Calculations on Janus monolayer SnSiSe2 of SnS type with Si–Se in the top sublayer and Sn–Se in the bottom sublayer (geometry optimization started from a polar phase) with DFT (LDA) (remark: not checked against measurements; another form is lower than the polar one) yield a lattice constant along the armchair axis of 4.246 Å, a lattice constant along the zigzag axis of 3.951 Å, a thickness between its outer atomic planes of 2.65 Å, a polar displacement of the metals along the armchair axis of 0.320 Å, an in-plane 2D polarization of 323 pC/m and an electrostatic potential step (vacuum above minus below) of -0.738 V. With DFT-r2SCAN, we obtain for monolayer SnSiSSe adopting the SnS structure, with Si and S located above Sn and Se (geometry optimization started from a polar phase) (remark: not checked against measurements; another form is lower than the polar one) a lattice constant along the armchair axis of 5.013 Å, a lattice constant along the zigzag axis of 3.640 Å, a thickness between its outer atomic planes of 2.76 Å, a polar displacement of the metals along the armchair axis of 0.802 Å and an electrostatic potential step (vacuum above minus below) of -0.995 V.